First-principles data

clean (0001) surface of ruthenium, surface Ru atom (bonded to 9 Ru, and to C of the adsorbate; 0.1 Å above the adsorbate-free surface's top heavy atom; one of 2 alike) beside intact adsorbed RuCpEt(CO)2, coverage 0.99 per nm² / RPBE ΔSCF on r2SCAN+rVV10 geometries (remark: its lab check passed, but had no case like this; at best metastable, as a reacted form is lower) / Ru 3d5/2 core-electron binding energy (CEBE) from EF on a scale anchored to one measured line: 279.71 eV / Ru 3d5/2 relative binding energy (substrate line set to zero): -0.28 eV
clean RuAl(110), surface Ru atom (bonded to 6 Al and 4 Ru, and to C and Al of the adsorbate; 0.2 Å above the adsorbate-free surface's top heavy atom) beside intact adsorbed AlMe2Cl, coverage 1.00 per nm² / r2SCAN ΔSCF on r2SCAN+rVV10 geometries (remark: its lab check passed, but had no case like this; its calibration, in a metal, may not carry over; at best metastable, as a reacted form is lower) / Ru 3d5/2 core-electron binding energy (CEBE) from EF on a scale anchored to one measured line: 278.92 eV